compound	method	remark	result
film of Cs(111) on Al4C3(0001)	r²SCAN+rVV10	this method failed a lab check: work of separation	work per unit area to separate the interface into two free surfaces 0.214 J/m2
Fm-3m Ag(100) on Pnma TaVO5(100)	r²SCAN+rVV10	this method failed a lab check: work of separation	work per unit area to separate the interface into two free surfaces 0.448 J/m2
film of ZnSnF6(01-12) on cubic BN(110)	r²SCAN+rVV10	-	work per unit area to separate the interface into two free surfaces 0.790 J/m2; smallest cross-interface atomic separation 1.45 Å; interfacial dipole 0.868 eV
film of PbSe(110) on La2Zr2O7(110)	r²SCAN+rVV10	-	work per unit area to separate the interface into two free surfaces 0.450 J/m2; smallest cross-interface atomic separation 2.29 Å; interfacial dipole 0.611 eV
Fm-3m Ir2P(100) on Fm-3m Au(100), fit 2	r²SCAN+rVV10	-	work per unit area to separate the interface into two free surfaces 3.41 J/m2; smallest cross-interface atomic separation 2.67 Å; ΔΦ (Ir2P relative to Au) -0.0213 eV
film of BAs(111)B on BeS(111)A, coincidence cell 4	r²SCAN+rVV10	-	work per unit area to separate the interface into two free surfaces 2.83 J/m2; smallest cross-interface atomic separation 2.10 Å
film of Li(100) on Cr5B3(001)	r²SCAN+rVV10	-	work per unit area to separate the interface into two free surfaces 2.59 J/m2; smallest cross-interface atomic separation 2.30 Å; ΔΦ (Li relative to Cr5B3) -2.36 eV
P6/mmm TaB2(0001) on Im-3m W(110)	r²SCAN+rVV10	-	work per unit area to separate the interface into two free surfaces 5.90 J/m2; smallest cross-interface atomic separation 2.62 Å; ΔΦ (TaB2 relative to W) -0.0753 eV
film of MnTe(0001) on BeTe(111)B	r²SCAN+rVV10	-	work per unit area to separate the interface into two free surfaces 0.366 J/m2; smallest cross-interface atomic separation 2.46 Å; interfacial dipole -0.999 eV
film of CdTe(110) on cubic CdS(110)	r²SCAN+rVV10	-	work per unit area to separate the interface into two free surfaces 0.295 J/m2; smallest cross-interface atomic separation 2.56 Å; interfacial dipole -0.342 eV
P4/nmm NdOBr(001) on I-42d CdSnP2(100)	r²SCAN+rVV10	-	work per unit area to separate the interface into two free surfaces 0.408 J/m2; smallest cross-interface atomic separation 3.21 Å; interfacial dipole 0.166 eV
film of Ag(111) on Ca(111), coincidence cell 2	r²SCAN+rVV10	-	work per unit area to separate the interface into two free surfaces 1.85 J/m2; smallest cross-interface atomic separation 2.79 Å; ΔΦ (Ag relative to Ca) 1.37 eV
film of Hf2Si(001) on V3S(100), coincidence cell 3	r²SCAN+rVV10	-	work per unit area to separate the interface into two free surfaces 3.82 J/m2; smallest cross-interface atomic separation 2.44 Å; ΔΦ (Hf2Si relative to V3S) 0.767 eV
Imma SiB3(110) on P-3m1 HfS2(0001)	r²SCAN+rVV10	-	work per unit area to separate the interface into two free surfaces 0.926 J/m2; smallest cross-interface atomic separation 1.85 Å; interfacial dipole -0.495 eV
Ca(111) on ZrC(001) (rock salt type)	r²SCAN+rVV10	-	reversible work per unit area to separate the interface into two free surfaces 1.69 J/m2; Wad (capped at 2γ_metal) 1.12 J/m2; wetting angle 0 degrees; interlayer distance at the interface 2.43 Å
film of α-W(110) on TmIn3(110)	r²SCAN+rVV10	-	work per unit area to separate the interface into two free surfaces 3.12 J/m2; smallest cross-interface atomic separation 2.75 Å; ΔΦ (W relative to TmIn3) 0.812 eV